Crystal, Symmetry, Case, Theory, Remark, Result
Al4 Co2 Fe1, I4/mmm, "neutral Co on the Al site (CoAl), periodic cell with 28 atoms", TM, -, DOS near E_F (about ±0.4 eV) 0.510 states/eV per atom; spin polarization near E_F -11.21 %; total magnetization of the cell 2.64 μB; maximum atom-resolved spin moment 1.753 μB
N3 Ti4, Cmmm, "Sn substituting for Ti (SnTi) (5-fold site), substituted fraction x = 1/16", BEEF-vdW, -, DOS near E_F (about ±0.4 eV) 0.532 states/eV per atom
La2 Mn1 Pt4 Si3, P-4m2, -, PBEsol, not the ground state, DOS near E_F (about ±0.4 eV) 0.657 states/eV per atom; spin polarization near E_F -5.95 %; maximum atom-resolved spin moment 3.430 μB
Al2 Cu7 Pd2 Sn1, Imm2, -, HSE06, -, DOS near E_F (about ±0.4 eV) 0.259 states/eV per atom
Ir1 Sn2, Fm-3m, "W substituting for Sn (WSn), substituted fraction x = 1/16", LDA, -, DOS near E_F (about ±0.4 eV) 0.392 states/eV per atom
Ni2 Pt2 W1, C2/m, "neutral interstitial H atom (H_i), periodic cell with 30 atoms", AM05, -, DOS near E_F (about ±0.4 eV) 0.808 states/eV per atom
Nb3N, Pnma, -, PBEsol, -, DOS near E_F (about ±0.4 eV) 0.529 states/eV per atom
P1 Si1 Te2 Y4, P2/m, -, HSE06, -, DOS near E_F (about ±0.4 eV) 0.243 states/eV per atom